Computed values

MS0 predicts that Ge2 Ru2 Sr1 Y1 [P4mm] has a volume of 21.8 Å³/atom.